| compound | space group | theory | calculated VBM–CBM gap [eV] |
|---|---|---|---|
| zinc scandium aluminum oxide Zn2ScAl3O8 | R-3m | DFT-PBEsol | 3.6 |